r2SCAN predicts that Cs2Ge6N3Sc6 (P-3, #147) (no spin) has a density of 4.50 g/cm3, a cohesive energy of the solid of 4.55 eV/atom and a total density of states (TDOS) at EF of 0.554 per eV per atom.
r²SCAN+rVV10 predicts that MoSi7Se8S7Cl (P1) has a density of 3.27 g/cm3, an energy above the lowest-energy combination of other phases of 115 meV/atom and a cohesive energy of the solid of 4.07 eV/atom.
r2SCAN gives As2CaPd2 (Pccn, #56) a density of 7.05 g/cm3, an energy above the lowest-energy combination of other phases of 14 meV/atom, a cohesive energy of the solid of 4.01 eV/atom and a total density of states (TDOS) at EF of 0.36 per eV per atom.
r²SCAN+rVV10 predicts that LuS3Y (Pnma, #62) has a density of 5.33 g/cm3, an energy above the lowest-energy combination of other phases of 22 meV/atom and a cohesive energy of the solid of 5.99 eV/atom.